Simulation summary

With r2SCAN+U, we obtain for La4MnSi3O13 (space group P63) a La 5d electron count per atom (filled states) of 1.1, a normalized first moment of the occupied La 5d projected density of states about the VBM of -2.99 eV, a La 4f electron count per atom (filled states) of 0.2, a normalized first moment of the occupied La 4f projected density of states about the VBM of -2.01 eV, a Mn 3d electron count per atom (filled states) of 5.1 and a normalized first moment of the occupied Mn 3d projected density of states about the VBM of -1.78 eV.